Calculations on an In atom occupying a Ni lattice site in NiSi (Pnma, no. 62) with r²SCAN (remark: not checked against measurements) yield an E_f − E_f,min for In sites, Ni-rich limit bounded by zero native defect formation energy of 4.05 eV, an E_f − E_f,min for In sites, Si-rich limit bounded by zero native defect formation energy of 0.00 eV and a formation energy above that of the most favorable In site, for chemical potentials at the middle of their allowed range of 1.94 eV.
Calculations on nonpolar layered hexagonal GaN with its layers held flat and zinc substituting for 4.17% of the cations and oxygen for 4.17% of the anions (stress-free, one quasi-random Ga46Zn2N46O2 cell) with HSE06 on r²SCAN+rVV10 geometries (remark: not checked against measurements) yield an energy referenced to the wurtzite polymorph of 462.9 meV per formula unit.
Calculations on an O atom (bonded to 2 Ga and 2 Zn at 1.94 to 2.10 Å) in non-crystalline In–Ga–Zn oxide with [In]:[Ga]:[Zn] = 1:3:2 (defect-free, quenched sample 3) with HSE06 on r²SCAN geometries (remark: such values missed their lab check; a learned potential made the glass) yield a ¹⁷O NMR quadrupolar coupling parameter C_Q of 3.14 MHz.
With HSE06, we obtain for interstitial Mn in ZnInGaO4 (R3m) (remark: this charge state isn't settled) a dNN(Mn–O) at q = +2 of 2.08 Å.